Within r2SCAN, Ag5Cu4(010) surface [Fmmm, #69] (thickness t = 6.1 Å) is found to have a surface energy of 1.23 J/m².
Experiment gives undoped Bi2Se3 (tetradymite, R-3m) a band gap of 0.27 eV (298 K). Within r2SCAN+D3(BJ), beryllium incorporated on the bismuth sublattice in rhombohedral dibismuth triselenide (substitution level 1/14) is found to have a theoretical widest gap near the Fermi level of 1.009 eV and a theoretical gap between filled and empty levels of 0.000 eV.
Within MACE-MPA-0 (machine-learned potential), a neutral vacant platinum site in SnPtSSe3 [P3m1, #156] (supercell size: 24 atoms, reference: pure elements) (remark: doubtful: it includes the strain energy of another functional's geometry) is found to have a formation energy of 3.47 eV.
A neutral mercury-on-tellurium antisite defect (site 5 of 5) in Cd4HgTe5 [Cm, #8] (supercell size: 30 atoms, reference: pure elements) was studied in LDA (remark: doubtful: it includes the strain energy of another functional's geometry), where its formation energy equals 2.13 eV.
Within r2SCAN+D3(BJ), Bi2SeS3 [Cm] is found to have a hole mass (harmonic mean over directions) of 0.323 m_e and an energy of mixing from BiSe2 and BiS2 in the C2/m structure of 4.048 meV/atom.
SrInP(100) surface [P4/nmm, #129] (thickness t = 10.7 Å) was studied in r2SCAN, where its mean distance to the nearest neighbour equals 2.641 Å, its distance between the film's outermost nuclei equals 8.715 Å and its shortest distance between two atoms equals 2.403 Å.
A neutral vacant silicon site (site 5 of 5) in GeSi3 [P-4m2, #115] (48-atom host supercell, Si-rich regime) was studied in PBEsol, where its formation energy equals 2.50 eV.
Strontium incorporated on the uranium sublattice in UIr2Si2 [I4/mmm, #139] (substitution level 1/6) was studied in MS-B86bl, where its density of states within about 0.4 eV of the Fermi level equals 0.790 states/eV per atom, its spin polarisation near the Fermi level equals 6.77 %, its net spin moment of the cell equals 2.295 μB and its largest spin moment on one atom equals 1.933 μB.